{"compound": "polar orthorhombic (Pca21) Hf0.5Zr0.5O2 with Ni on 9.38% of the cation sites and compensating vacancies on 4.69% of the O sites", "system": "stress-free, one quasi-random Zr15Hf14Ni3O61 cell, uniform polarization reversal through the tetragonal structure", "method": "r²SCAN+rVV10", "remark": "this method missed its lab check; real films switch at far lower fields", "ideal coercive field from the steepest point of the switching energy profile, forward [MV/cm]": 8.4, "intrinsic coercive field from max. dE/dP along the path, backward switching [MV/cm]": 4.1}
{"compound": "the aqueous cleavage of the Ga-P bond of GaCl2(H2O)-PH2 (a cluster model of GaP) by HCl", "system": "3 further explicit waters, etchant at 1 mol/L, its parts already together, a path on which the metal first binds the new group", "method": "ωB97M-V/SMD//B3LYP-D4", "remark": "this method missed its lab check; includes the metal's uptake of water; the metal may hold too few waters", "free energy of the pre-reaction complex with respect to the isolated reactants at 25 °C [kJ mol⁻¹]": 9.3, "Gibbs energy at 25 °C of the hydrogen-transfer transition state TS1 with respect to the infinitely separated reactants [kJ mol⁻¹]": 39.0, "Gibbs energy of the first intermediate relative to the separated reactants (with the bond whole and no new group other than water on the metal, 25 °C) [kJ/mol]": 10.0, "Gibbs energy at 25 °C of the second transition state, where the gallium–chlorine bond forms, referenced to infinitely separated reactants [kJ mol⁻¹]": 22.8, "relative Gibbs energy ΔG of INT2 (bond uncleaved, incoming non-water group bound to the metal, 25 °C, separated reactants as zero) [kJ mol⁻¹]": -18.4, "Gibbs free energy of the product complex relative to the separated reactants at 25 °C [kJ mol⁻¹]": -37.9}